Calculated properties

According to PBEsol ΔSCF on r2SCAN+rVV10 geometries, a Ga atom (in C2H6Ga; bonded to 2 C, and to 2 O of the surface) of the adsorbed product of the step O-H* + GaMe3 → O-GaMe2* + CH4 on hydroxylated α-Al2O3(0001), with 15.3 bridging OH per nm² (coverage 0.73 per nm²) (remark: not checked against measurements; the product may have lower forms) has a chemical shift of the Ga 2p3/2 binding energy referenced to Ga bonded to 3 C in trimethylgallium (TMG) vapor of -1.89 eV.

At the r2SCAN+rVV10//rev-vdW-DF2 level, the reaction SiH2OC(CH3)(CHC(CH3)(O))* → SiHOC(CH3)(CHC(CH3)(O))* + H* on Sc/Si-terminated ScSi(010) (axes c < a < b) (remark: not checked against measurements; the program warned about an electronic state) shows a reaction energy for separately adsorbed reactants and products of -0.32 eV.

At the DD-PBE0 + transition-state theory with r2SCAN prefactors level, interstitial H in amorphous In-Ga-Zn-O with an In:Ga:Zn atomic ratio of 10:1:1 (177-atom sample no. 3) (remark: a learned potential made the glass; the activation energy is too high, to judge by measurements) shows a lg(D / cm² s⁻¹) at 100 °C for q = +1 of -18.0, a lg(D / cm² s⁻¹) at 200 °C for q = +1 of -14.4, a lg(D / cm² s⁻¹) at 300 °C for q = +1 of -12.1 and a lg(D / cm² s⁻¹) at 400 °C for q = +1 of -10.5.

At the transition-state theory on rev-vdW-DF2//r2SCAN+rVV10 level, the reaction [C5H4N]* + RuCp2 → C5H5* + [C5H4N]Ru(C5H5)* (RuCp2 = bis(cyclopentadienyl)ruthenium) at a full inhibitor layer of pyridine (bound by pyridine → C5H4N* + ½ H2; 4.7 per nm²) on clean Cu(111) surface (1.48 nm² cell, gas at 10 Pa) (remark: not checked against measurements; from a constrained structure, not a true saddle; with estimated vibrations) shows a base-10 logarithm of the unimolecular rate constant from the adsorbed state in s⁻¹ at 250 °C of -48.5.

According to B3LYP-D4/C-PCM, the aqueous cleavage of the B-O bond of B(OH)2-OB(OH)2 (a cluster model of B2O3) by OH⁻ (3 further explicit waters, etchant at 1 mol/L, associative path) (remark: this method missed its lab check) has a Gibbs free energy at 25 °C of the upper point relative to the lower point (points taken from the ωB97M-V barrier) of 39.5 kJ/mol.

At the r2SCAN meta-GGA level, an O vacancy in a stack of amorphous HfO2 sandwiched between TiN(001) electrodes (5.5 Å from the electrode's outer plane at interface 2, in the amorphous HfO2, at a site bonded to 3 Hf, 8.6×10¹³ per cm²) (remark: one site in one model; includes another atom's leaving its site; includes a wider rearrangement of the stack; not checked against measurements) shows an E_f at the electrode's EF (O2 molecule reference) of 6.11 eV, an oxygen scavenging energy of this site, with the O ending as an interstitial in the electrode interior (negative = favorable) of 7.71 eV, a reaction energy for O scavenging from this site by an existing N vacancy in the electrode (negative = exothermic) of 1.48 eV and a segregation energy of this site's O to the nearer interface (negative = segregation favored) of 1.34 eV.

At the PBE0-D3(BJ) on r2SCAN+rVV10 geometries level, the reaction B-C + HF → B-F + H-C of one molecule with one B-C bond in amorphous SiBCN network in which 8% of the atoms are hydrogen (simulation cell Si28B24N54C8H10) (at one 1.59 Å bond picked for a low transition state, with the attacked B bonded to 2 N and 1 C, and the leaving C to 3 B and 1 Si at angles of 99°, 116° and 126° to the bond) (remark: not checked against measurements; the glass is a bond-switching model; this glass's gap and easiest reactions may be those of defects) shows an energy of the pre-reaction complex relative to the gas-phase molecule and the bare glass of -0.74 eV.

According to r2SCAN meta-GGA, a Ga atom (bonded to 4 O at 1.83 to 1.94 Å) in a-InGaO (In:Ga = 2:1) (defect-free, quenched sample 1) (remark: such values missed their lab check; a learned potential made the glass) has a ⁷¹Ga quadrupolar coupling constant C_Q of 19.2 MHz and an asymmetry parameter η of the electric field gradient tensor of 0.56.

According to rev-vdW-DF2, the CoAl(110) slab with one Mg atom substituted at the Co site 4.1 Å below its Al/Co-terminated surface (remark: this method missed its lab check on pure metals) has a ΔE for host + Mg(s) → host with Mg replacing one Co + Co(s, ferromagnetic) of 2.41 eV.

According to HSE06 on r2SCAN geometries, an In atom (with a share of the trapped electrons; neighbours O at 2.12, 2.15 and 2.23 Å; nearest metal Ga at 2.72 Å; 3.9 Å from the defect) at an O vacancy holding one H (charge -1; as H on metal; the missing O was bonded to 2 In and 1 Ga; nearest metals Ga at 1.8 Å, In at 2.2 Å, In at 2.5 Å, Ga at 3.2 Å and In at 3.5 Å) in low-density a-InGaZnO4 model with ρ = 5.24 g·cm⁻³ (remark: such values missed their lab check, which had only other elements; a learned potential made the glass; metals trap two of the electrons, and in HSE06 such forms are almost never as stable as charge +1; includes a lasting rearrangement of the glass) has a nuclear quadrupole interaction constant C_Q(¹¹⁵In) of -328 MHz and an asymmetry parameter η of the electric field gradient tensor of 0.71.

At the HSE06 hybrid DFT level, an Al atom (bonded to 4 O at 1.74 to 1.83 Å; 3.4 Å from the defect's centre; 1.9 Å into the amorphous Al2O3 from the interface at the N face (000-1) of Al0.25Ga0.75N) at an O vacancy (charge +2; 2.9 Å into the amorphous Al2O3 from the interface at the N face (000-1) of Al0.25Ga0.75N) in a stack of Al2O3 on (0001)-oriented Al0.25Ga0.75N (remark: one small model of the interface; the glass has partly ordered; includes a wider rearrangement of the stack; atoms move off their sites) shows a net charge on Al from ground-state IAO population analysis of 1.36 e.

At the r2SCAN+rVV10 level, the reaction Si-N + H2O → Si-OH + H-N of one molecule with one Si-N bond in a-SiCN:H (39 at.% H, Si36N22C28H54) (at one 1.72 Å bond picked as typical, with the attacked Si bonded to 4 N, and the leaving N to 3 Si at angles of 120° and 127° to the bond, before the molecule comes) (remark: the glass is a bond-switching model) shows a partial charge of the attacked silicon from Bader analysis of 3.09 e and a Bader charge q(N) of the leaving atom of -2.32 e.

According to HSE06 hybrid DFT, Ir on Si's site in β-Si3N4 in P63/m (in its lowest form at each charge) (remark: the spin is unsure; the supercell may bias an open shell's anisotropy; not checked against measurements) has a formation energy relative to the unstrained crystal at -1.5% hydrostatic volume strain, charge -1, Fermi energy at the valence band edge of 200 meV, a formation energy relative to the unstrained crystal at +1.5% hydrostatic volume strain, charge -1, Fermi energy at the valence band edge of -205 meV, a formation enthalpy change of the defect in charge state -1 with -2% equibiaxial strain in the (001) plane, Fermi energy at the valence-band edge of 259 meV, a formation enthalpy change of the defect in charge state -1 with +2% equibiaxial strain in the (001) plane, Fermi energy at the valence-band edge of -394 meV, a ΔE_form (-1% strain, uniaxial stress ∥ [100], q = -1, EF at VBM, most stable orientation) of -54 meV and a ΔE_form (+1% strain, uniaxial stress ∥ [100], q = -1, EF at VBM, most stable orientation) of -194 meV.

According to DD-PBE0, O2 as a molecular interstitial in an amorphous oxide with cation composition In:Ga = 1:2 (at a site beside a void where it rests at charge 0 as a triplet O2 molecule, with O bonded to Ga at 2.26 Å, and O bonded to no metal, Fermi level at the conduction band minimum, against O2 gas) (remark: a learned potential made the glass; not checked against measurements, and a related check on crystals missed; without dispersion; one site in one model) has an E_form, charge state 0 of 1.83 eV, an E_form, charge state -1 of 0.13 eV and an E_form, charge state -2 of -0.73 eV.

At the r2SCAN+rVV10 level, halite-type Ga0.75Sc0.25N with indium replacing 4.17% of the host cations (stress-free, one quasi-random Ga34Sc12In2N48 cell) (remark: the same calculation in HSE06 missed its lab check) shows a calculated band gap (counting any defect levels) of 1.86 eV.

At the HSE06 on r2SCAN+rVV10 geometries level, polar orthorhombic (Pca21) HfO2 with Gd on 6.25% of the cation sites and Nb on 6.25% of the cation sites (stress-free, one quasi-random Hf28Gd2Nb2O64 cell, lowest unconstrained path found for polarization reversal in 32 formula units) (remark: 4f levels left out) shows a calculated band gap (at the transition state) of 4.85 eV.

According to DFT (PBEsol), Ta_3 on β-Mo2N-structured tetragonal W2N(001), bare surface (lowest flat-lying form) (remark: the surface is metastable, as it has a lower form) has a shortest Ta-Ta internuclear distance in the cluster of 2.73 Å, a d_min to surface N of 1.99 Å, a net Bader charge of the cluster of 1.02 e, a Hirshfeld-partitioned net spin moment on the supported cluster of 0.0 μ_B and an adhesion energy relative to the free cluster frozen in its supported geometry (positive = bound) of 16.09 eV.

According to scalar-relativistic ωB97M-V, a neutral Ag atom interacting with a neutral La atom in vacuum (lowest electronic state found, relative to the separate atoms) (remark: not checked against measurements) has an energy relative to the separated atoms at R = 0.8 Å of 709.2 eV, an energy relative to the separated atoms at R = 0.9 Å of 441.7 eV, an energy relative to the separated atoms at R = 1 Å of 273.6 eV, an energy relative to the separated atoms at R = 1.1 Å of 170.7 eV, an energy relative to the separated atoms at R = 1.2 Å of 108.1 eV and an energy relative to the separated atoms at R = 1.3 Å of 69.59 eV.

At the r2SCAN+rVV10 level, perovskite BaTiO3 with 1 Ba vacancy and 1 O vacancy in 8 formula units (lowest arrangement found, stress-free) (remark: not checked against measurements) shows an energy relative to 0.875 perovskite BaTiO3 + 0.125 rutile TiO2 of 404.5 meV per formula unit.

At the a mean-field microkinetic model on optB88-vdW//rev-vdW-DF2 (worse than guessing on published processes) level, thermal atomic layer deposition of RuAl from RuH2(PF3)4 followed by Al(CH3)3 on the Al-terminated RuAl(100) surface (doses: 10 Pa for 2 s then 100 Pa for 10 s, with 5 s purges) (remark: this model missed its lab check; growth from the precursor alone may be false; no growth of RuAl, with solid C favoured; that may be false, as this functional puts deposition too far uphill) shows a net areal density of Al atoms added per cycle at 100 °C of 0.00 atoms/nm² and a net areal density of Ru atoms added per cycle at 100 °C of 0.00 atoms/nm².

At the optB88-vdW//r2SCAN+rVV10 level, the reaction C3H9OSi* + H* → C3H10OSi at a full inhibitor layer of (dimethylamino)trimethylsilane (bound by SiMe3(NMe2) + H* → SiC3H9* + C2H7N; 2.8 per nm²) on amorphous SiO2 surface with an OH density of 4.1 nm⁻² (1.45 nm² cell) (remark: r2SCAN+rVV10 missed its lab check on layers' densities and losses; a lower path may exist; an unconfirmed saddle; one patch of a glass that a learned potential made; the slab has a lower form) shows an Ea of 1.46 eV.

According to DFT (PBEsol), a rutile TiO2/GeO2 (101) superlattice (1 and 1 cation planes in turn, stress-free, space group P21/c, the ideal rutile cell's axes, single domain at 0 K and fixed strain) (remark: the same calculation in r2SCAN+rVV10 missed its lab check; a very soft mode makes the permittivity uncertain normal to the layers; undoped rutile TiO2 comes out much too soft) has a smallest eigenvalue of the static dielectric tensor of 37.9, an intermediate principal value of the static permittivity tensor of 830 and a highest principal value of the static permittivity tensor of 880.

According to r2SCAN meta-GGA, a free-standing 1.21 nm diameter [100] nanowire of Rh in Fm-3m (32 atoms per repeat) (remark: magnetic here, unlike the bulk, perhaps spuriously; functionals differ widely on its moments) has a N(EF) of 1.43 states/(eV atom).

According to RPBE//r2SCAN+rVV10, the etch step (*Ge)2(*GeH)SiH + F2(g) → (*Ge)2SiHF + *GeHF (F2 breaking the Si-Ge dimer bond) on Si0.5Ge0.5(100)-(2×1) surface, each dimer atom capped by one H (at a site where one Si atom starts bonded to H at 1.49, Ge at 2.38, Ge at 2.39, Ge at 2.44 Å, 1.22 nm² cell) (remark: not checked against measurements; one random arrangement of the alloy) has a reaction energy ΔEr from the isolated reactants to the product of -6.18 eV and a product energy relative to the isolated reactants, at the most favourable site found of -6.31 eV.

At the RPBE ΔSCF on r2SCAN+rVV10 geometries level, a C atom (bonded to 3 H and N; one of 4 alike) of gaseous tetrakis(ethylmethylamido)titanium (Ti(NEtMe)4) (isolated molecule) shows a C 1s BE (vs. E_vac, one-point calibration to experiment) of 290.55 eV and a C 1s BE shift from C with 4 bonded H neighbors in CH4 vapor of -0.29 eV.

According to ωB97M-V//ωB97X-D3(BJ), the reaction LaI2(OH)(g) → LaI(OH)(g) + I(g) (remark: not checked against measurements) has a BDE(0 K) of 3.95 eV.

At the RPBE ΔSCF on r2SCAN+rVV10 geometries level, a C atom (in C5H4; bonded to 2 C, and to 3 Ru of the surface) of the adsorbed product of the step C5H5* → C5H4* + H* (earlier: Cp is adsorbed alone) on bare Ru(0001) (coverage 0.99 per nm²) (remark: its lab check passed, but had no case like this; the product may have lower forms) shows a C 1s BE (vs. EF, one-point calibration to experiment) of 283.79 eV.

At the HSE06 on r2SCAN+rVV10 geometries level, t-Hf0.5Zr0.5O2:Al (P42/nmc) with 12.5% Al on the cation sublattice and 3.12% charge-compensating V_O on the O sublattice (clamped to the polar phase's (111) plane at +2% biaxial strain, in its own lowest orientation, one quasi-random Hf14Zr14Al4O62 cell) (remark: not checked against measurements; the tetragonal cell is distorted, and is tetragonal only on average) shows a calculated band gap (counting any defect levels) of 5.48 eV.

At the r2SCAN+rVV10 level, N2H4 adsorbed on bare CoSi2(111), ending in a Si-Co-Si trilayer (coverage 0.91 per nm², intact) shows a surface deformation energy of 0.05 eV, a deformation energy of the adsorbate of 0.15 eV, a ΔE_int of the deformed adsorbate and slab of -1.72 eV, a change in nonlocal dispersion energy on adsorption of -0.23 eV, a ΔZPE_ads of 0.09 eV and a highest harmonic wavenumber of the adsorbate of 3456 cm^-1.

At the ωB97X-D3(BJ) level, gaseous toluene⁺ (doublet, cation of: toluene) shows a Hirshfeld partial charge on the CH3 unit of 0.20 e, a q_Hirshfeld of the C atom not bonded to H of 0.13 e, a lowest net Hirshfeld charge on any CH fragment of 0.11 e, a maximum Hirshfeld partial charge among the CH groups of 0.21 e, a Hirshfeld ρs(CH3 group) of 0.10 and a Hirshfeld spin population ρs of the C center without bonds to H of 0.30.

According to harmonic transition-state theory on rev-vdW-DF2, the reaction Rh(cyclo[CCHCHCHCH])(CO)2* → Rh(CO)2* + cyclo[CCHCHCHCH]* on Al/Rh-terminated RhAl(110) (remark: this method missed its lab check on barriers; the barrier may be too low, as DFT didn't follow the whole path) has a lg(k_fwd/s⁻¹) at 200 °C of 0.6, a lg(k_fwd/s⁻¹) at 300 °C of 2.9, a lg(k_fwd/s⁻¹) at 400 °C of 4.6 and a log10 of the reverse reaction rate per site in s⁻¹ at unit coverages and 300 °C of 3.8.

At the r2SCAN+rVV10 level, an unsupported w-ZnO(11-20) film (P6_3mc, 10 cation layers) (bare) (remark: not checked against measurements; the k-mesh can miss a band edge) shows an electron affinity measured from the bulk EC to the mean of the two surface vacuum levels of 5.06 eV.